DFT results

Within ωB97M-V//r2SCAN+rVV10, the etch step (*NH)2(*O)SiF + HF(g) + H2O(g) → (*NH)(*O)SiF2···*NH2 + H2O(g) (HF adding across the Si-N back bond, with H2O as the proton's relay; NH in place of two of the site's O neighbours) on α-cristobalite SiO₂(101) with 4.9 single Si-OH groups per nm² (1.63 nm² slab cell) (remark: r2SCAN+rVV10 missed its lab check on barriers) is found to have an activation barrier (from the adsorbed state) of 0.94 eV, a transition-state energy (relative to the separated reactants) of -0.20 eV and a reverse barrier (from the adsorbed products) of 0.66 eV.
The reaction SiHCl(g) → SiHCl* (addition to dangling bonds; the Si atom bridges the two sites) at two neighbouring atoms of a step's edge (bare C and bare C) on H-precovered 4H-SiC(0001) surface with bilayer steps, bare only where the reaction needs open sites (in-plane supercell area 2.62 nm²) was studied in RPBE//r2SCAN+rVV10 (remark: r2SCAN+rVV10 missed its lab check on barriers; a spin crossing wasn't calculated), where its activation barrier (from the adsorbed state) equals 0.03 eV, its transition-state energy (relative to the separated reactants) equals -2.46 eV and its reverse barrier equals 0.36 eV.
The reaction Cl* + H* → HCl(g) (recombinative desorption) at the two atoms of one dimer (Si-Cl and Si-H) on otherwise clean 2×1-reconstructed Si₀.₇₅Ge₀.₂₅(001) (in-plane supercell area 2.41 nm²) was studied in RPBE//r2SCAN+rVV10 (remark: r2SCAN+rVV10 missed its lab check on barriers; a higher saddle may lie on the way; one random arrangement of the alloy; the saddle may be that of another motion; the surface rearranged as it relaxed), where its activation barrier equals 2.30 eV, its reverse barrier (from an intermediate) equals 0.72 eV and its overall barrier (largest rise from any state to a later one, desorption included) equals 2.30 eV.
The reaction H* + H* → H2(g) (recombinative desorption) at the two atoms of one dimer (Si-H and Si-H) on H-covered, 2×1-reconstructed Si₀.₂₅Ge₀.₇₅(001) surface (in-plane supercell area 2.51 nm²) was studied in RPBE//r2SCAN+rVV10 (remark: r2SCAN+rVV10 missed its lab check on barriers; one random arrangement of the alloy), where its activation barrier equals 2.45 eV and its reverse barrier (from the adsorbed products) equals 0.70 eV.
The etch step (*N)3Si(NH2) + H2O(g) → (*N)3Si(OH) + NH3(g) (H2O replacing NH2) on amorphous Si₃N₄ functionalized with NH₂ (4.3/nm²) and NH (4.3/nm²) (Si center with Si-N distances of 1.73, 1.73, 1.79 and 1.79 Å before reaction, 1.73 Å bond cleaved, 1.16 nm² simulation cell) was studied in HSE06-D3(BJ)//r2SCAN+rVV10 (remark: r2SCAN+rVV10 missed its lab check on barriers; its edge-sharing tetrahedra may be unusually reactive; one patch of a glass that a learned potential made; one site of one small amorphous model; the surface is metastable, as it has a lower form), where its activation barrier (from the adsorbed state) equals 1.46 eV, its transition-state energy (relative to the separated reactants) equals 0.69 eV and its reverse barrier (from the adsorbed products) equals 1.53 eV.
The etch step (*Si)3Si• + HBr(g) → (*Si)3SiBr + H(g) (the dangling bond taking Br from HBr) on Si(111), with one F on each top Si atom (1.15 nm² cell) was studied in HSE06-D3(BJ)//r2SCAN+rVV10 with a ωB97M-V cluster correction (remark: r2SCAN+rVV10 missed its lab check on barriers; semilocal DFT tends to lower or remove radicals' barriers), where its activation barrier (from the adsorbed state) equals 0.81 eV, its transition-state energy (relative to the separated reactants) equals 0.51 eV, its reverse barrier (from the adsorbed products) equals 0.25 eV and its overall barrier (largest rise from any state to a later one, desorption included) equals 0.81 eV.
Within rev-vdW-DF2//r2SCAN+rVV10, the ligand transfer F* + AlCl(CH3)2 → Cl* + AlF(CH3)2, which hands Cl to a top Al atom (originally bonded to 3 O and 3 F; already with 2 Cl in place of as many F) on fluorinated alpha-Al₂O₃(0001), 15.3 F/nm² (1.37 nm² slab cell) (remark: r2SCAN+rVV10 missed its lab check on barriers; a lower path may exist; a surface atom is also pulled from its site) is found to have an activation barrier (from the adsorbed state) of 1.51 eV, a transition-state energy (relative to the separated reactants) of 1.16 eV and a reverse barrier (from an intermediate) of 1.52 eV.
The etch step *AlF + *N + HF(g) + H2O(g) → *AlF-F + *N-H + H2O(g) (HF splitting its H-F bond over AlF and N, with H2O as the proton's relay) on AlN(0001), with three F for every four top Al atoms (site with one N initially coordinated to four Al (1.91, 1.93, 1.94, 1.95 Å), 1.00 nm² surface cell) was studied in RPBE//r2SCAN+rVV10 (remark: not checked against measurements; a higher saddle may lie on the way; a lower path may exist; other bonds change too; the polar slab has an unscreened field; the saddle covers only a later part of the step), where its activation barrier (from the adsorbed state) equals 2.58 eV and its transition-state energy (relative to the separated reactants) equals 0.09 eV.
Within r2SCAN+rVV10, the reaction Cl(g) + H* → HCl(g) (abstraction by a radical) at a surface Ge atom next to Ge on H-covered Si(001)-2×1 (in-plane supercell area 2.36 nm²) (remark: this method missed its lab check on barriers; no saddle was found) is found to have an activation barrier (from the start of the path) of 0.00 eV and an overall barrier (largest rise from any state to a later one, desorption included) of 0.22 eV.
The reaction O-H* + Ru(chd)(CO)3 → O-Ru(CO)3(chd·H)* (Ru(chd)(CO)3 = tricarbonyl(1,3-cyclohexadiene)ruthenium) on TiN(111) capped by 1 ML O in the next-layer N positions, with one in three O bearing H (in-plane cell area 0.93 nm²) was studied in RPBE//r2SCAN+rVV10 (remark: r2SCAN+rVV10 missed its lab check on barriers), where its activation barrier (from the adsorbed state) equals 2.77 eV and its transition-state energy (relative to the separated reactants) equals 3.02 eV.
Within r2SCAN+rVV10, the reaction OH* + MeSO3H → O3SMe* + H2O (surface group's replacement) on hydroxylated rutile SnO2(110), with 4.7 terminal OH and 4.7 bridging OH per nm² (1.29 nm² cell) (remark: not checked against measurements; sensitive to the slab's thickness) is found to have an activation barrier (from an intermediate) of 0.62 eV, a transition-state energy (relative to the separated reactants) of -0.36 eV, a reverse barrier (from the adsorbed products) of 0.90 eV and an overall barrier (largest rise from any state to a later one, desorption included) of 0.66 eV.
The reaction Sn (adatom) + Ge (top layer) → Sn (top layer) + Ge (adatom) (an adatom's exchange into the top layer) on clean Si(001)-(2×1) surface with Ge as the topmost atomic layer (in-plane supercell area 2.36 nm²) was studied in rev-vdW-DF2//r2SCAN+rVV10 (remark: not checked against measurements; a spin crossing wasn't calculated; its electronic state is in doubt), where its activation barrier equals 0.98 eV and its reverse barrier (from an intermediate) equals 0.72 eV.